First-principles data

Compound & System & Functional & Remark & Result \\
\hline
low-cristobalite SiO₂(101) (single-silanol coverage: 4.9 nm⁻²) & band of the antisymmetric C-H stretch of CH3 bonded to Al (6 modes per cell) at the reacting site after the step O-SiMe3* + [AlMe2(OiPr)]2 → O-Al2Me3(OiPr)2* + SiMe4 (earlier: SiMe3(NMe2) binds at O-H and loses NMe2 as HNMe2), 1.6 nm² cell & DFT-PBEsol & not checked against measurements; the product may have lower forms; rough, from few k-points & infrared intensity (per cell, summed over both in-plane directions) 74 km/mol \\
Si(100)-2×1 saturated with one OH and one H per dimer (OH groups aligned on one side of the row) & band of the Mo-O stretch of O bonded to Mo and Si (mixed with the Si-O stretch of O bonded to Mo and Si; one mode per cell) at the reacting site before the step O-H* + O-MoO2Cl* → (O)2MoO2* + HCl (earlier: MoO2Cl2 binds at O-H and loses Cl as HCl), 1.2 nm² cell & rev-vdW-DF2 & not checked against measurements & infrared intensity (per cell, field normal to the surface) 120 km/mol \\